First-principles data

Calculations on HI adsorbed on hydroxylated monoclinic HfO2(-111), with 2.3 terminal OH and 2.3 bridging OH per nm² (coverage 0.76 per nm², reacted: split into I (on Hf) and H (on O), 1 I-H bond opened) with RPBE-D3//r2SCAN+rVV10 (remark: not checked against measurements; other products may be lower) yield an E_ads for reactive adsorption from the gas phase (negative if exothermic) of -1.43 eV. With ωB97M-V//r2SCAN+rVV10, we obtain for SiCl4 adsorbed on amorphous SiO2 with 4.1 Si-CH3 per nm² (coverage 0.69 per nm², reacted: split into SiCl3 (on O) and Cl (on Si), 1 Si-Cl bond opened) (remark: not checked against measurements; one small patch, and a learned potential made the glass; other products may be lower) an E_ads for reactive adsorption from the gas phase (negative if exothermic) of -1.86 eV. Calculations on MoO2Cl2 adsorbate on a bare m-ZrO2(-111) slab (coverage 0.75 per nm², reacted: split into MoO2Cl (on O and Zr) and Cl (on Zr), 1 Mo-Cl bond opened) with ωB97M-V//r2SCAN+rVV10 (remark: not checked against measurements; other products may be lower) yield an E_ads for reactive adsorption from the gas phase (negative if exothermic) of -3.21 eV. Calculations on ClF3 on the 0.25 ML hcp-O (2×2) precovered Ru(0001) surface (coverage 0.99 per nm², reacted: split into Cl (on Ru) and 3 × F (on Ru), 3 Cl-F bonds opened) with vdW-DF2 (remark: not checked against measurements; other products may be lower) yield an E_ads for reactive adsorption from the gas phase (negative if exothermic) of -8.77 eV. With rev-vdW-DF2//r2SCAN+rVV10, we obtain for AlMe3 adsorbed on Si(100)-(2×1), with one F on each dimer atom (coverage 0.85 per nm², reacted: split into AlC2H6F (with F from the surface, on F) and CH3 (on Si), 1 Al-C bond opened) (remark: not checked against measurements; counts from the monomer, though the vapour can be largely dimers; other products may be lower) an E_ads for reactive adsorption from the gas phase (negative if exothermic) of -2.09 eV. With RPBE-D3//r2SCAN+rVV10, we obtain for SiCl4 on clean amorphous Al2O3 (coverage 0.90 per nm², reacted: split into SiCl2 (on O) and 2 × Cl (on Al), 2 Si-Cl bonds opened) (remark: not checked against measurements; one small patch, and a learned potential made the glass; other products may be lower) an E_ads for reactive adsorption from the gas phase (negative if exothermic) of -2.52 eV. With vdW-DF2, we obtain for HBr on p(2×1)-O/W(110), 0.5 ML O in threefold hollows (coverage 0.88 per nm², reacted: split into Br (on W) and H (on W), 1 Br-H bond opened) (remark: not checked against measurements; other products may be lower) an E_ads for reactive adsorption from the gas phase (negative if exothermic) of -1.52 eV. Calculations on SiCl4 adsorption on clean P6_3mc ZnO(10-10) (coverage 0.75 per nm², reacted: split into SiCl3 (on O and Zn) and Cl (on Zn), 1 Si-Cl bond opened) with ωB97M-V//r2SCAN+rVV10 (remark: not checked against measurements; other products may be lower) yield an E_ads for reactive adsorption from the gas phase (negative if exothermic) of -2.90 eV. Calculations on atomic F adsorbed on 4H-SiC(0001), with one H on each top Si atom (coverage 1.02 per nm², reacted: on 1 Si, H came loose from the slab, and in the surface 1 Si-H bond opened) with ωB97M-V//r2SCAN+rVV10 (remark: not checked against measurements; other products may be lower) yield an E_ads for reactive adsorption from the gas phase (negative if exothermic) of -2.64 eV. Calculations on AlMe2Cl adsorbed on AlN(0001), with three F for every four top Al atoms (coverage 1.00 per nm², reacted: split into AlC2H6 (on Al and F) and Cl (on Al), 1 Al-Cl bond opened) with r2SCAN+rVV10 (remark: not checked against measurements; the slab has an unscreened polarization field; counts from the monomer, though the vapour can be largely dimers; other products may be lower) yield an E_ads for reactive adsorption from the gas phase (negative if exothermic) of -3.95 eV. Calculations on AlHMe2 adsorbed on hydroxylated anatase TiO2(001), with 4.7 terminal OH per nm² (coverage 0.78 per nm², reacted: split into AlCH3 (on O) and CH4 (unbound), 1 Al-H and 1 Al-C bonds opened and 1 C-H bond formed) with RPBE-D3//r2SCAN+rVV10 (remark: not checked against measurements; electrons probably enter the slab's conduction band, so it's sensitive to the cell and method; the real surface's reconstruction is left out; counts from the monomer, though the vapour can be largely dimers; other products may be lower) yield an E_ads for reactive adsorption from the gas phase (negative if exothermic) of -2.57 eV. With rev-vdW-DF2//r2SCAN+rVV10, we obtain for trisilylamine adsorbed on fluorinated β-Ga2O3(010), with 2.9 terminal F and 8.7 bridging F per nm² (coverage 0.73 per nm², reacted: split into Si3NH8F (with F from the surface, on Ga) and H (on Ga), 1 Si-H bond opened) (remark: not checked against measurements; the surface is metastable, as it has a lower form; other products may be lower) an E_ads for reactive adsorption from the gas phase (negative if exothermic) of -1.65 eV. With ωB97M-V//r2SCAN+rVV10, we obtain for adsorbed H2O2 on the Si0.5Ge0.5(100)-2×1 surface with singly Cl-terminated dimers (one Cl per dimer atom) (coverage 0.82 per nm², reacted: split into 2 × OH (on Si), 1 O-O bond opened) (remark: not checked against measurements; one random arrangement of the alloy; other products may be lower) an E_ads for reactive adsorption from the gas phase (negative if exothermic) of -4.56 eV. Calculations on HBr on clean amorphous InGaZnO4 (coverage 0.86 per nm², reacted: split into Br (on Zn) and H (on O), 1 Br-H bond opened) with rev-vdW-DF2//r2SCAN+rVV10 (remark: not checked against measurements; one small patch, and a learned potential made the glass) yield an E_ads for reactive adsorption from the gas phase (negative if exothermic) of -2.47 eV. With HSE06-D3//r2SCAN+rVV10, we obtain for benzaldehyde adsorbed on amorphous Si3N4 with 4.3 NH2 and 4.3 NH per nm² (coverage 0.86 per nm², reacted: its O on 1 Si, 1 of its C on 1 N, inserted into a surface bond, and in the surface 1 Si-N bond opened and 1 Si-N bond formed) (remark: not checked against measurements; one small patch, and a learned potential made the glass; the surface is metastable, as it has a lower form; other products may be lower) an E_ads for reactive adsorption from the gas phase (negative if exothermic) of -1.53 eV. Calculations on ZrCl4 on GaN(0001) terminated by a 3:1 mix of OH and H2O on the top Ga atoms (coverage 0.95 per nm², reacted: split into ZrCl3 (on O) and Cl (on Ga), 1 Zr-Cl bond opened) with rev-vdW-DF2//r2SCAN+rVV10 (remark: not checked against measurements; the slab has an unscreened polarization field; the surface is metastable, as it has a lower form; other products may be lower) yield an E_ads for reactive adsorption from the gas phase (negative if exothermic) of -2.37 eV. With RPBE-D3//r2SCAN+rVV10, we obtain for SiH3Cl adsorbate on a bare germanium (100) substrate, p(2×2) buckled-dimer surface (coverage 0.78 per nm², reacted: split into SiH3 (on Ge) and Cl (on Ge), 1 Si-Cl bond opened) (remark: the same calculation in r2SCAN+rVV10 missed its lab check; other products may be lower) an E_ads for reactive adsorption from the gas phase (negative if exothermic) of -1.16 eV. Calculations on EtSH adsorbed on hydroxylated bixbyite Y2O3(111), with 3.1 bridging OH per nm² (coverage 0.52 per nm², reacted: split into C2H5S (on Y) and H (on O), 1 S-H bond opened) with RPBE-D3//r2SCAN+rVV10 (remark: not checked against measurements; other products may be lower) yield an E_ads for reactive adsorption from the gas phase (negative if exothermic) of -1.72 eV. Calculations on N2O on O-terminated TiN(111), with 1 ML O in the next-layer N sites and 1/3 of the O atoms capped by H (coverage 1.08 per nm², reacted: split into N2 (unbound) and O (on Ti), 1 N-O bond opened) with r2SCAN+rVV10 (remark: not checked against measurements; an idealized termination; other products may be lower) yield an E_ads for reactive adsorption from the gas phase (negative if exothermic) of -3.31 eV. Calculations on AlMe2Cl adsorbed on bare α-MoO3(010) (coverage 0.77 per nm², reacted: its Al on 2 O, rearranged, and in the adsorbate 1 Al-C bond opened and 1 C-C bond formed) with RPBE-D3//r2SCAN+rVV10 (remark: not checked against measurements; electrons probably enter the slab's conduction band, so it's sensitive to the cell and method; counts from the monomer, though the vapour can be largely dimers; other products may be lower) yield an E_ads for reactive adsorption from the gas phase (negative if exothermic) of -2.31 eV. With r2SCAN+rVV10, we obtain for BuPO3H2 adsorbed on bare RuO2(110) (coverage 0.85 per nm², reacted: split into C4H10PO3 (on Ru) and H (on O), 1 O-H bond opened) (remark: this method missed its lab check; the slab's magnetism is unchecked; the slab's magnetism is probably much exaggerated; other products may be lower) an E_ads for reactive adsorption from the gas phase (negative if exothermic) of -3.95 eV. With RPBE-D3//r2SCAN+rVV10, we obtain for PH3 adsorbed on fluorinated rutile SnO2(110) with 4.7 terminal and 4.7 bridging F per nm² (coverage 0.78 per nm², reacted: PH3F (with F from the surface, on F)) (remark: not checked against measurements; electrons probably enter the slab's conduction band, so it's sensitive to the cell and method; depends on the slab's thickness; other products may be lower) an E_ads for reactive adsorption from the gas phase (negative if exothermic) of -1.21 eV.